First-principles data

Calculations on FrBrCl (C2/m) (at 3 gigapascals) with r²SCAN yield a static ε_r of 8.2.

With PBEsol, we obtain for Rb2TeO2F4 (I4/m) a static ε_r of 5.6.

Calculations on CaTe (P63/mmc) (at 1.5 GPa, started as NiAs type) with PBEsol yield a static ε_r of 12.0.

With r²SCAN+D3(BJ)-ATM, we obtain for Ca4B2O6BrCl (P3m1) a static ε_r of 12.2.

With PBEsol, we obtain for SrMg7O8 (P3m1) a static ε_r of 6.6.

With r²SCAN, we obtain for MgAl2Se4 (I-42m) a static ε_r of 7.4.

With r²SCAN, we obtain for BaSr2CaO4 (Cmmm) (-2.4% biaxial strain in the (001) plane, other dimensions held) a static ε_r of 18.3.

With r²SCAN+D3(BJ), we obtain for Sr2LaTaO6 (C2/m) a static ε_r of 47.8. Experiment gives Sr(La0.5Ta0.5)O3 (alloy, P21/c) a static permittivity of 27.1 (ceramic, at 8.4 GHz).

With r²SCAN, we obtain for ScPO4 (P2/c) a static ε_r of 21.2.

With r²SCAN, we obtain for Ba2ScO3Cl (P4/nmm) a static ε_r of 16.2.

With r²SCAN, we obtain for ScAl4P5 (I-4) a static ε_r of 10.3.

Calculations on BaSr3Sb2O (I4mm) with PBEsol (remark: doubtful) yield a static ε_r of 20.6.